DFT results

Within DFT (PBEsol), the neutral U vacancy in α-UO₃ (P3̄m1) (O-rich limit, 36-atom supercell) is found to have a defect formation enthalpy ΔHf of 8.52 eV.

The neutral Sn vacancy in SrSn₂Te₃ (P3̄m1) (supercell size: 24 atoms, reference: pure elements) was studied in DFT (PBEsol), where its defect formation enthalpy ΔHf equals 1.55 eV.

Within HSE06 hybrid DFT, a neutral Au vacancy (next to 1 Au, 1 Cu and 6 Sn) in AuCuInSn3 (P3m1) (36-atom cell, from the pure elements) (remark: doubtful: it includes the strain energy of another functional's geometry) is found to have a defect formation enthalpy ΔHf of 0.57 eV.

Within PET-OMAD-S (machine-learned potential), the neutral Sn vacancy (site 2 of 4) in Sn₄Si₄CGe₇ (Pm) (supercell size: 32 atoms, reference: pure elements) is found to have a defect formation enthalpy ΔHf of 1.81 eV.

The neutral S vacancy in ZrPS (C2/m) (supercell size: 30 atoms, reference: pure elements) was studied in MACE-MPA-0 (machine-learned potential), where its defect formation enthalpy ΔHf equals 2.45 eV.

Within MS1, the neutral Te vacancy in ordered Hf₀.₅Ti₀.₅SeTe (P3̄m1) (supercell size: 54 atoms, reference: pure elements) (remark: doubtful: it includes the strain energy of another functional's geometry) is found to have a defect formation enthalpy ΔHf of 2.47 eV.

A neutral Ag-on-Zr antisite in ZrPd₅Ag₂ (I4/mmm) (supercell size: 32 atoms, reference: pure elements) was studied in r2SCAN meta-GGA, where its defect formation enthalpy ΔHf equals 3.01 eV.

A neutral Nb vacancy in a sheet of NbSn2S6 (36-atom cell, from the pure elements) was studied in PET-OMAD-S (machine-learned potential), where its defect formation enthalpy ΔHf equals 7.26 eV.